Mn_Si substitutional defect at the (101) twin boundary in C54-type TiSi$_{2}$, one solute per 0.80 nm² of boundary, lattice parameters ordered a < b < c by RPBE (remark: not checked against measurements) → Rice-Wang embrittlement energy per solute atom, signed negative for embrittlers and positive for cohesion enhancers, solute at its lowest-energy site on either fracture surface -0.48 eV
reaction Cu(cyclo[CH2CH2CHCHCH2CHCHCH])(hfac)* → Cu(hfac)* + cyclo[CH2CH2CHCHCH2CHCHCH]* on Al/Cu-terminated θ-CuAl2(101), hfac: hexafluoroacetylacetonate by harmonic transition-state theory on r2SCAN+rVV10//rev-vdW-DF2 (remark: the same calculation in rev-vdW-DF2 missed its lab check on barriers) → log10 k$_{b}$ (s⁻¹ per site, unit coverages) at 300 °C 5.1
Hf(HF)NF3* → HfNF3* + HF* on Hf/N-terminated HfN(100) by rev-vdW-DF2 (remark: this method missed its lab check; freeing the products takes more than this barrier; a reactant or product has no intact minimum) → E$_{a}$ from the adsorbed reactant 0.45 eV
amorphous gallium-zinc oxide (2:1 Ga:Zn), O atom (bonded to 3 Ga and 1 Zn; 2.60 Å from the defect) at an O vacancy (charge 0; the missing O was bonded to 2 Ga and 1 Zn; nearest metals Ga at 1.5 Å, Ga at 1.5 Å, Zn at 2.3 Å, Ga at 2.9 Å and Ga at 3.3 Å) by HSE06 on r2SCAN geometries (remark: such values missed their lab check; a learned potential made the glass) → ¹⁷O C_Q 4.45 MHz
amorphous InGaZnO$_{4}$ surface model (OH coverage = 6.9 nm⁻²), band of the Ga-O stretch of O bonded to Ga and W (mixed with the W-O stretch of O bonded to Ga and W; one mode per cell) at the reacting site after the step O-WF5* + H2O → O-WF4(OH)* + HF (earlier: WF6 binds at O-H and loses F as HF), supercell cross-section 1.2 nm² by GGA-PBEsol (remark: one small patch, and a learned potential made the glass; the product may have lower forms) → mean internuclear distance r of the bonds taking part in the stretch 1.894 Å
amorphous gallium-zinc oxide (1:5 Ga:Zn), O atom (bonded to 4 Zn; 2.97 Å from the defect) at an O vacancy holding one H (charge +1; as H on metal; the missing O was bonded to 1 Ga and 3 Zn; nearest metals Zn at 1.9 Å, Ga at 2.0 Å, Zn at 2.0 Å, Zn at 2.4 Å and Zn at 3.1 Å) by r2SCAN meta-GGA (remark: such values missed their lab check; a learned potential made the glass; the sign means little, as η is near 1) → ¹⁷O C_Q 1.43 MHz, asymmetry η$_{Q}$ of the quadrupole coupling tensor 0.91
antipolar orthorhombic (Pbca) HfO2 with Gd on 6.25% of the cation sites and compensating vacancies on 1.56% of the O sites, clamped to the polar phase's (001) plane at -3% biaxial strain, in its own lowest orientation, one quasi-random Hf30Gd2O63 cell by r2SCAN+rVV10 → cell volume normalized per cation site 32.93 Å^3, average in-plane normal stress, (σ$_{1}$ + σ$_{2}$)/2, tension positive -4.3 GPa
tetragonal rutile SnO$_{2}$, substitutional nitrogen on the oxygen site (N$_{O}$), overall spin moment 2 μB when the defect charge is +1, 1 μB when it is 0 by r2SCAN meta-GGA (remark: one charge is never the lowest (negative U); one charge would lose its carrier to a band; this method missed its lab check) → (0/+1) charge transition level above the VBM -0.42 eV, (0/+1) charge transition level below the CBM 2.20 eV
cleavage of the Ge-H bond of GeH(SiH$_{3}$)$_{2}$-H (a cluster model of SiGe) by OH⁻ with N(CH$_{3}$)$_{4}$⁺ in aqueous solution, 3 more waters included explicitly, 1 mol dm⁻³ etchant with its components already associated, proceeds directly with no adduct by r2SCAN-D4/SMD//B3LYP-D4 (remark: this method missed its lab check; rough, as its top isn't a saddle; ωB97M-V's barriers for Ge and SiGe are far above those from measured etch rates) → activation free energy at 25 °C (largest rise from the reactants or any earlier minimum) 133.1 kJ mol⁻¹, log10(k$_{Eyring}$/s⁻¹) per bond at 25 °C with 1 mol/L pre-associated etchant -10.5
Re-substituted InGaZnO$_{4}$ (R3m, 11.1% of the Zn sublattice, 1.4×10²¹ cm⁻³), structure with Ga and Zn occupying different layers, periodically repeated neutral dopant, undoped r2SCAN lattice parameters, site symmetry 1, scalar-relativistic by HSE06 on r2SCAN geometries (remark: not checked against measurements; another form is close in energy, and other methods may prefer it) → rigid-band Fermi level above the CBM of the pristine host at the same electron density 1.329 eV, N(E$_{F}$) of the undoped host with rigid bands filled to the same electron concentration 2e+21 per eV per cm³
Si(100)-(2×1), with one Br on each dimer atom, etch step (*Si)2(*SiBr)SiBr + MeOH(g) → (*Si)2(*SiBr)Si(OCH3) + HBr(g) (MeOH replacing Br), 1.18 nm² cell by transition-state theory on HSE06-D3(BJ)//r2SCAN+rVV10 (remark: r2SCAN+rVV10 missed its lab check on barriers; this method's largest rise lies between other states) → log10 of the forward rate per vacant site (s⁻¹) from the gas at a reactant partial pressure of 1 Torr and 25 °C -11.5, log10 of the forward rate per vacant site (s⁻¹) from the gas at a reactant partial pressure of 1 Torr and 250 °C -6.4, log10 of the forward rate per vacant site (s⁻¹) from the gas at a reactant partial pressure of 1 Torr and 600 °C -3.5, log10 of the rate constant in s⁻¹ for reaction from the adsorbed state at 25 °C -5.2, log10 of the rate constant in s⁻¹ for reaction from the adsorbed state at 250 °C 1.2
Rh(cod)Cp adsorbed on Rh(211) precovered with 7.3 CO per nm², 1.78 nm² cell, cod: 1,5-cyclooctadiene by rev-vdW-DF2 → sum of net atomic Bader charges over the adsorbate 0.67 e, adsorption-induced work function shift Δφ -1.32 eV, upper end of the adsorbate's harmonic vibrational spectrum 3127 cm-1